Simulation summary

trigonal WMoAl10 in P312, biaxially strained by -2% in the (10-10) plane / SevenNet-l3i5 (machine-learned potential) / strain energy per atom 5.893 meV per atom / ⟨σ_∥⟩ (tension positive) -3.046 GPa
orthorhombic KCu2TaSe4 in Ama2, biaxially strained by -1% in the (010) plane / r2SCAN / strain energy per atom 1.010 meV per atom / ⟨σ_∥⟩ (tension positive) -0.569 GPa
antiperovskite Ca3PbO, +2% uniaxial strain parallel to [110] / PBEsol / strain energy per atom 2.936 meV per atom / stress along the uniaxial loading direction (positive for tension) 2.154 GPa
tetragonal TiNbN2 in P4/mmm, +1.6% uniaxial strain parallel to [001] / PBEsol / strain energy per atom 4.435 meV per atom / stress along the uniaxial loading direction (positive for tension) 9.307 GPa
rhombohedral YFe3 in R-3m, biaxially strained by +1.6% in the (0001) plane / MACE-MPA-0 (machine-learned potential) / strain energy per atom 4.288 meV per atom / ⟨σ_∥⟩ (tension positive) 2.752 GPa
tetragonal ZrGeSi2O8 in I-4, +1.5% (001) biaxial strain, out-of-plane dimension fixed / PBEsol / strain energy per atom 7.247 meV per atom / ⟨σ_∥⟩ (tension positive) 8.558 GPa
BaSrZr2O6 in Amm2, -1.5% uniaxial strain along [010] / rigid-ion Morse (force field) (remark: doubtful) / strain energy per atom 2.380 meV per atom / stress along the uniaxial loading direction (positive for tension) -3.493 GPa
MgCdSn2O6 in Pmn21, +0.75% biaxial strain in the (001) plane / MACE-MPA-0 (machine-learned potential) / strain energy per atom 1.143 meV per atom / ⟨σ_∥⟩ (tension positive) 2.024 GPa
WMoTe4, ultrathin sheet, under an in-plane biaxial strain of +2% / Stillinger-Weber (force field) / strain energy per atom 9.191 meV per atom / mean in-plane stress (σ_xx + σ_yy)/2 (negative in compression) 1.928 N/m
orthorhombic Pd2Au in Immm, shear strain of +4.5% between the [100] and [010] directions / EAM (force field) / strain energy per atom 5.637 meV per atom / shear stress τ 2.616 GPa
monoclinic Ti4Si3Ge in P2/m, +2.4% (001) biaxial strain, out-of-plane dimension fixed / PET-OMat-S (machine-learned potential) / strain energy per atom 13.43 meV per atom / ⟨σ_∥⟩ (tension positive) 5.590 GPa
rhombohedral Hg6ZnSeTe6 in R3m, biaxially strained by -1% in the (0001) plane / PBE / strain energy per atom 1.534 meV per atom / ⟨σ_∥⟩ (tension positive) -0.659 GPa
CaCO3 in Pnma, +1.6% biaxial strain in the (001) plane / SevenNet-0+D3(BJ) (machine-learned potential) / strain energy per atom 1.482 meV per atom / ⟨σ_∥⟩ (tension positive) 1.187 GPa
orthorhombic Ti2N2ClBr in Pmm2, biaxially strained by +1.5% in the (001) plane / LDA / strain energy per atom 6.128 meV per atom / ⟨σ_∥⟩ (tension positive) 3.841 GPa
tetragonal ThTc2Si2 in I4/mmm, biaxially strained by +0.8% in the (001) plane / PBEsol (remark: doubtful) / strain energy per atom 0.756 meV per atom
CoFe in Amm2, -1.2% biaxial strain in the (100) plane / EAM (force field) / strain energy per atom 3.801 meV per atom / ⟨σ_∥⟩ (tension positive) -4.613 GPa
orthorhombic FeCoF4 in Cmmm, -1.6% uniaxial strain parallel to [010] / SevenNet-0 (machine-learned potential) / strain energy per atom 0.955 meV per atom / stress along the uniaxial loading direction (positive for tension) -1.549 GPa
rhombohedral Li2HCl in R-3m, +3% uniaxial strain parallel to [1-100] / rev-vdW-DF2 / strain energy per atom 1.330 meV per atom / stress along the uniaxial loading direction (positive for tension) 1.022 GPa
ZnSnO3 in R32, -2% biaxial strain in the (0001) plane / rigid-ion Morse (force field) / strain energy per atom 9.128 meV per atom / ⟨σ_∥⟩ (tension positive) -6.763 GPa
Ruddlesden-Popper Sr2TiO4 in I4/mmm, +2% biaxial strain in the (110) plane, other dimensions held / PET-OMat-S (machine-learned potential) / strain energy per atom 9.774 meV per atom / ⟨σ_∥⟩ (tension positive) 5.311 GPa
Ge5Si3 in P3m1, +1% uniaxial strain along [11-20] / Tersoff (force field) / strain energy per atom 0.976 meV per atom / stress along the uniaxial loading direction (positive for tension) 1.449 GPa
orthorhombic W2MoO9 in Cmmm, +2% uniaxial strain parallel to [010] / PET-MAD-S 1.6 (machine-learned potential) / strain energy per atom 6.075 meV per atom / stress along the uniaxial loading direction (positive for tension) 6.454 GPa
cubic HfSc3N4 in Pm-3m, under uniaxial strain of +3% in the [001] direction, other dimensions fixed / MACE-MPA-0 (machine-learned potential) / strain energy per atom 12.55 meV per atom / stress along the uniaxial loading direction (positive for tension) 11.05 GPa
anatase-type ZrO2, biaxially strained by -2% in the (110) plane / PBEsol / strain energy per atom 6.366 meV per atom / ⟨σ_∥⟩ (tension positive) -3.427 GPa